nickel manganese oxide (Ni2Mn3O8) (space group No. 12) by r2SCAN+U+rVV10 → atomic volume 9.8 Å3/atom
intermetallic Ca2Mg2Al15 (space group No. 166), (10-11) surface plane by r2SCAN → E_surf 0.83 J m-2
ScNb2O6 (space group P21/c), (010) surface by r2SCAN → WF 4.41 eV
barium lanthanum oxide (Ba2LaO3) (space group No. 71), point defect N_i by r2SCAN (remark: with the framework broken) → interstitial nitrogen binding energy -0.04 eV
intermetallic Tm3PtAg2 (space group No. 164) by r2SCAN+rVV10 (remark: 4f moments left out) → magnetization M 0.00 μB/atom
intermetallic LiBa2Sr (space group No. 99) by r2SCAN → maximum local magnetic moment 0.06 μB, magnetization 0.01 T, absolute spin polarisation at the Fermi level 10 %
ScTi5N6 (space group C2/m) by r2SCAN → magnetization M 0.00 μB/atom
Ag2HgGeSe4 (space group No. 31) by HSE06 → calculated minimum vertical gap between the valence and conduction bands 0.58 eV, calculated E_gap with SO coupling 0.53 eV